HSE06 hybrid DFT predicts that tetragonal Mn3RhN in P-4m2, tetragonal has a largest spin moment on one atom of 3.671 μB.